The (001) surface of ε-FeSi in P213 (11.1 Å film) was studied in PBEsol (remark: doubtful), where its average nearest-neighbor distance equals 2.281 Å, its slab thickness between the outermost nuclei equals 9.585 Å and its min. internuclear distance equals 2.264 Å.
A (101) slab of theta-CuAl2 in I4/mcm (3.8 Å film) was studied in PBE+D4 (remark: doubtful: it includes the strain energy of another functional's geometry), where its γ_surf equals 1.58 J/m^2.
A (001) slab of rocksalt YSb in Fm-3m (15.3 Å film) was studied in PBE, where its work function equals 3.94 eV.
TiSiC2 in P63mc was studied in PBEsol, where its theoretical largest energy gap near the Fermi level equals 0.974 eV and its theoretical highest occupied to lowest unoccupied eigenvalue gap equals 0.974 eV.
When unstrained MgCl2 (R-3m) is measured, the band gap is 9.2 eV. Within r2SCAN+D3(BJ), CdCl2-type MgCl2 (under +2% of biaxial strain in the (0001) plane) is found to have a theoretical largest energy gap near the Fermi level of 6.162 eV and a theoretical highest occupied to lowest unoccupied eigenvalue gap of 6.162 eV.
Within PBE, AlScBaB2O7 in R3 is found to have a transverse wave speed cT in a polycrystalline solid of 2.758 km/s and a Debye temperature derived from elastic moduli of 363.6 K.
Within PBEsol, a (100) slab of alpha-ZrSi in Pnma (3.5 Å film) is found to have a work function of 2.64 eV.
Within MACE-MPA-0 (machine-learned potential), a (001) slab of palladium nickel silicide (PdNiSi2) in P21/m (11.7 Å film) is found to have a γ_surf of 1.56 J/m^2.
A (11-20) slab of Zn3SSe2 in P3m1 (8.0 Å film) was studied in PBE+D4, where its ionization potential (IP) equals 5.83 eV.
A neutral Si vacancy in ZnSiN2 in R-3m (28-atom cell, from the pure elements) was studied in PET-OMat-S (machine-learned potential), where its E_form equals 6.63 eV.
A 2D form of gallium sulfide (GaS) in P63mc (2 layers) was studied in PBEsol+D3, where its E_vac − E_CBM equals 3.86 eV.
A 2D form of Bi2BrI3Cl2 was studied in PBE+D3(BJ) (remark: doubtful: it includes the strain energy of another functional's geometry), where its E_f equals -0.85 eV per atom.
Within PBE, a neutral lead-site vacancy (site 5 of 5) in CdPb5S5Te in P1 (24-atom cell) is found to have a mean outward displacement of first-shell atoms from the defect site of 0.187 Å and a largest displacement of a host atom of 0.831 Å.
Within LDA, a neutral sulfur-on-hafnium antisite defect (next to 6 Se) in ordered HfS0.5Se1.5 in P3m1 (24-atom cell, from the pure elements) (remark: doubtful: it includes the strain energy of another functional's geometry) is found to have an E_form of 5.18 eV.
Gallium-site aluminum (next to 3 As and 1 P) in Ga4In2PAs5 in Pmm2 (1 in 8) was studied in PBE (remark: doubtful: it includes the strain energy of another functional's geometry), where its energy of substitution equals -0.35 eV.
Within PBE, a (11-20) slab of CuPt-ordered InSb0.5As0.5 in R3m (4.5 Å film) is found to have a γ_surf of 0.30 J/m^2.
A neutral magnesium-site vacancy (site 2 of 9) in Mg17Tl6Al6 intermetallic in C2 (29-atom cell, from the pure elements) was studied in PET-OMat-S (machine-learned potential), where its E_form equals 0.21 eV.
A neutral tellurium-site vacancy (site 1 of 7) in Mo3WSeTe7 in P3m1 (36-atom cell, from the pure elements) was studied in rVV10, where its E_form equals 1.89 eV.
titanium zirconium tin sulfide (TiZr2SnS8) in C2/m was studied in HSEsol, where its theoretical VBM–CBM gap equals 0.17 eV.
fcc Cu was studied in PBE+D4, where its density of states N(E) averaged over approximately EF ± 0.4 eV equals 0.280 states/eV per atom.
The (010) surface of GeZrO4 in Cmmm (13.4 Å film) was studied in r2SCAN+rVV10, where its E_vac − E_CBM equals 5.94 eV.
Within r2SCAN, zinc-site copper (site 1 of 2) in zinc oxide (ZnO) in P63mc (6.25% Cu) is found to have an a-axis length of 3.227 Å, a c-axis lattice parameter of 10.52 Å, an average of the 4 shortest interatomic distances from the doping site of 1.982 Å and a per-atom volume change ΔV/V0 of -0.158 %.
Silver-site nickel (site 2 of 2) in Ag2K2SiGeO6 in C2 (1 in 6) was studied in PBEsol, where its energy of substitution equals 0.71 eV.
Within r2SCAN+D3(BJ), a sheet of TeSeO6 in C2 (2 layers) is found to have an average nearest-neighbor distance of 1.833 Å, a thickness excluding van der Waals radii of 6.862 Å and a mean spacing of neighbouring layers of 4.756 Å.